## the aqueous cleavage of the Si-Ge bond of SiF3-Ge(SiH3)3 (a cluster model of SiGe) by HF, 3 further explicit waters, etchant at 1 mol/L, associative path
LC-ωPBE-D3(BJ)/SMD//B3LYP-D4 results
remark: this method missed its lab check; B3LYP-D4 and ωB97M-V disagree, so the saddle may be misplaced; ωB97M-V's barriers for Ge and SiGe are far above those from measured etch rates
Δ‡G at 25 °C (greatest increase from the reactants or any preceding local minimum): 84.6 kJ/mol
log10 of the Eyring rate constant per bond (s⁻¹) at 25 °C and 1 M etchant: -2.0

## restructured amorphous Al2O3 bearing OH groups, of which 3.6 per nm² have been replaced with chlorine, surface area of 1.11 nm² per cell
r²SCAN+rVV10 results
remark: a rebuilt layer, which a real surface needn't reach; one patch of a glass that a learned potential made
vacuum potential energy step change from the unmodified surface, relative to the deep-slab potential: 2.54 eV

## Al(Me-amd)(CH3)2 adsorbed on Al-terminated θ-CuAl2(001), Me-amd: N,N'-dimethylacetamidinate
r²SCAN+rVV10//rev-vdW-DF2 results
remark: the same calculation in rev-vdW-DF2 missed its lab check on binding energies; some starts fell apart, so it may be short-lived
ΔG_ads (harmonic approximation, 300 °C, 10 Pa): 0.05 eV

## β-gallium oxide in C2/m, Mn on the Ga site (MnGa), charge -1, spin 5/2, on the Ga site with 6 O at a mean 2.00 Å, about Cs symmetry, nucleus: O with 3 Ga at 1.84 to 2.03 Å and 1 Mn at 2.25 Å, 2.25 Å from the atom with the most spin, mean of 3 alike
r²SCAN on HSE06 geometries results
CQ(¹⁷O): 3.62 MHz
Voronoi spin population of the atom: 0.048 electrons

## C-type yttrium oxide, Ti on the Y site (TiY), Y sublattice position coordinated by 6 O atoms, mean separation 2.28 Å, total spin magnetization 1 μB (charge state +2), 0 μB (charge state +1), metastable state of the +1 defect
DD-r²SCAN results
remark: the host also self-traps holes; such values missed their lab check
vertical optical transition energy for hole ionization at q = +2: 2.62 eV

## amorphous 2:3:1 indium-gallium-zinc oxide, Ga atom (neighbours O at 1.83, 1.84 and 1.90 Å; nearest metal Zn at 2.91 Å; 1.83 Å from the defect) with the most spin in its sphere at an O vacancy (charge +1; the missing O was bonded to 1 In and 2 Ga; nearest metals Ga at 1.8 Å, In at 2.0 Å, Ga at 2.2 Å, Zn at 3.0 Å and In at 3.2 Å)
r2SCAN results
remark: not checked against measurements; a learned potential made the glass; this method's Ga and In couplings were 30 to 70% too small in two measured radicals; the isotropic part lacks core polarization; this form is never the stable one in HSE06
a_iso for ⁶⁹Ga: 1272 MHz
⁶⁹Ga principal HFCC (smallest in magnitude): 1204 MHz
intermediate-magnitude principal value of the ⁶⁹Ga hyperfine tensor: 1210 MHz
⁶⁹Ga hyperfine coupling Azz (largest-magnitude principal value): 1401 MHz

## second transition state of F⁻ attack on the ZrO2 model cluster Zr(OH)3-OZr(OH)3 in aqueous solution (Zr–O cleavage pathway), no further explicit waters, etchant at 1 mol/L, a path on which the metal first binds the new group; at this point: Zr-O breaks
ωB97M-V/SMD//B3LYP-D4 results
Zr–O(leaving group) Wiberg bond index: 0.08
intrinsic atomic orbital (IAO) charge on the Zr center: 1.85 e
IAO-derived partial atomic charge on the O being displaced: -0.92 e

## V_Si near the HfSiO4/Si(001) interface, 0.4 Å into the Si from interface 1, the upper (001) face of Si against HfSiO4, at a site bonded to 2 O + 2 Si
HSE06 results
remark: one site in one model; a metastable level; includes a wider rearrangement of the stack; not converged with the cell's size; this method missed its lab check
-1/-2 trap level above the silicon valence band edge: 0.86 eV
separation of the Si conduction-band bottom from the -1/-2 charge-state transition level, E_CBM − ε: 0.27 eV
(-1/-2) charge transition level above the a-HfSiO4 VBM: 3.62 eV
(-1/-2) charge transition level below the CBM of amorphous HfSiO4: 2.28 eV

## gas-phase reaction IrH2F4 + H2 → IrH3F3 + HF
CCSD(T)//ωB97X-D3(BJ) results
remark: the same calculation in ωB97M-V missed its lab check on transition metals' reaction enthalpies; a species has a lower, rearranged form; strong spin-orbit coupling is left out; a species is a high-lying quartet, not what would really form
enthalpy change from reactants to products at 298 K: 57.2 kJ/mol

## Cl occupying the oxygen site in a-InGaZnO4 cooled from the melt at 3 K/ps
r2SCAN results
remark: a learned potential made the glass; not checked against measurements; a lower hop is often missed; one hop doesn't show how mobile it is; the sites that gave a value needn't be typical
standard deviation over sites of the lowest single-hop barrier for Cl migration, charge +1: 0.85 eV

## Cl diffusion along the coincidence interface of Rh(111) with Si-terminated 3C-SiC(111), matched at 4:3 surface cells, rotated by 30°, SiC strained by 0.7% and 0.7%
RPBE results
remark: the same calculation in r2SCAN missed its lab check; an idealized interface
diffusion barrier of the Cl_RhV_Rh pair along [-101]: 2.35 eV
diffusion barrier of the Cl_RhV_Rh pair along [1-21]: 2.35 eV

## O vacancy with added 2 H near the interface of SiO2 on the polar faces of 4H-SiC, 3.1 Å into the a-SiO2 from interface 1, (0001) Si face of 4H-SiC in contact with SiO2
r2SCAN results
remark: one site in one model; its depth differs with its charge; not checked against measurements
reaction energy of defect passivation against molecular H2, with the Fermi level half the band gap above the 4H-SiC valence band edge (positive if endothermic, negative if exothermic): -1.39 eV

## V_O–La complex (2 La in place of 2 Hf adjacent to the vacancy) near the HfO2/SiO2 interface (both amorphous), 1.2 Å from interface 1 on the amorphous HfO2 side
HSE06 results
remark: one site in one model; this method missed its lab check
isotropic La-139 hyperfine coupling constant of the atom with the largest spin density, charge state -1: 311.9 MHz

## reaction Ru(dmpd)2* → Ru(CH3C(CH)CHC(CH2)CH3)(dmpd)* + H* on Ru(10-15) precovered with 5.9 CO per nm², 1.69 nm² cell, dmpd: 2,4-dimethylpentadienyl
rev-vdW-DF2 results
remark: this method missed its lab check on clean surfaces' barriers; any barrier to entering the layer is left out
transition-state energy relative to the gas-phase reactant: -3.51 eV

## germanium (Ge), substitutional Pt atom (PtGe), energetically preferred configuration in each charge state
HSE06 results
remark: the spin is unsure
defect level E(0/-1) − Ev, hydrostatic strain with ΔV/V₀ = -1.5%: 0.500 eV
defect level E(0/-1) − Ev, hydrostatic strain with ΔV/V₀ = +1.5%: 0.480 eV
ε(0/-1) − E_VBM at -2% (001) biaxial strain, lowest-energy orientation: 0.514 eV
ε(0/-1) − E_VBM at +2% (001) biaxial strain, lowest-energy orientation: 0.229 eV
thermodynamic transition level (0/-1) relative to the valence band maximum, uniaxial stress along [110] giving -1% strain, energetically preferred orientation: 0.450 eV
thermodynamic transition level (0/-1) relative to the valence band maximum, uniaxial stress along [110] giving +1% strain, energetically preferred orientation: 0.422 eV

## H at an interstitial site in amorphous In-Ga oxide (In:Ga = 1:2 at. ratio), 180-atom model no. 7
r²SCAN + transition-state theory results
remark: a learned potential made the glass; not checked against measurements
DH/DD at 100 °C: 2.2
DH/DD at 200 °C: 1.9